First-principles data

Crystal  Space group  System  Method  Remark  Result  measured
BiScSb<sub>2</sub>Se<sub>3</sub>Te<sub>3</sub>  Pm  two-dimensional (2D) nanosheet, 2 layers thick  PBE+D3(BJ)  -  theoretical smallest direct gap 0.559 eV  -
AlCuCo(110)  F-43m  7.7 Å thick film  GGA-PBEsol  -  mean distance to the nearest neighbour 2.354 Å; distance between the film's outermost nuclei 5.697 Å; shortest distance between two atoms 2.303 Å  -
Bi4InSbTe9  Cm  sheet, 1 layer  PBE+D3(BJ)  doubtful  ionization energy 5.20 eV  -
CdMgSSe  P3m1  neutral Mg vacancy (VMg), 36-atom host supercell  GGA-PBE  doubtful  net spin moment of the cell 0.248 μB; largest spin moment on one atom 0.034 μB  -
tantalum tetratelluride(110)  P4/mcc  9.2 Å thick film  DFT-LDA  doubtful: it includes the strain energy of another functional's geometry  surface energy 0.35 J/m2  -
ordered In<sub>0.5</sub>Ga<sub>0.5</sub>Se  P-3m1  neutral Ga vacancy (VGa), 32-atom supercell, referenced to the pure elements  DFT-LDA  doubtful: it includes the strain energy of another functional's geometry  defect formation energy 2.32 eV  -
HfCoNiSi2  C2/m  neutral Ni vacancy, 30-atom cell, from the pure elements  GGA-PBEsol  -  defect formation energy 1.30 eV  -
TaPb<sub>2</sub>ScO<sub>6</sub>  Amm2  Pb-site Bi (BiPb), 1 in every 6 substituted  PET-OMAD-S (machine-learned potential)  -  substitution energy 0.87 eV  -
HfSiC<sub>2</sub>(11-20)  R3m  6.6 Å thick film  GGA-PBE  -  mean distance to the nearest neighbour 1.926 Å; distance between the film's outermost nuclei 5.290 Å; shortest distance between two atoms 1.821 Å  -
WB  C2/c  neutral W vacancy, 32-atom cell, W-rich  r2SCAN meta-GGA  -  defect formation energy 1.42 eV  -
spinel cobalt gallate  -  -  GGA-PBE  -  lattice constant a 8.448 Å  a = 8.326 Å (spinel, single crystal)
nickel monoaluminide  P2<sub>1</sub>3  -  GGA-PBEsol  doubtful: it includes the strain energy of another functional's geometry  energy of formation -0.63 eV/atom  NiAl (CsCl type, Pm-3m): formation enthalpy = -28.3 kcal/mol (298 K)